Formula  Space group  System  Functional  Remark  Result
vanadium platinum boride (V₃PtB₄)  Pmmm  -  r2SCAN meta-GGA  -  volume 9 Å³/atom
Mg-Sc-Fe compound MgSc₂Fe  P4/mmm  +2% biaxial strain in (001), no Poisson relaxation  GGA-PBEsol  without LO-TO splitting  highest zone-center phonon frequency 281 cm-1
hafnium zirconium molybdenum nitride (Hf₂ZrMoN₂)  Amm2  fixed Hf₂TiMoN₂ cell  r2SCAN+rVV10  -  density of states within about 0.2 eV of the Fermi level 0.433 states/eV per atom
KTaO3  Pm-3m  +1.5% shear strain between [110] and [001]  PET-OMAD-S (machine-learned potential)  -  energy relative to the unstrained cell 0.822 meV/atom; shear stress 1.388 GPa
Ti-Ni-Al compound Ti₂NiAl₃  R3̄m  -  PBEsol+SOC  -  density of states within about 0.2 eV of the Fermi level 1.077 states/eV per atom
nickel platinum silicide (NiPtSi₄)  P2₁2₁2  -  optB88-vdW  -  calculated band gap 0.0 eV
MgSn2O3  C2/m  -3% biaxial strain in the (001) plane, other dimensions held  HSE06+D3  -  mean distance to the nearest neighbour 2.044 Å; shortest distance from Mg to its first shell of neighbours 1.987 Å; longest distance from Mg to its first shell of neighbours 1.996 Å
Pt-Rh-Al compound Pt₃Rh₂Al  Cmmm  -  GGA-PBEsol  -  bulk modulus 259 GPa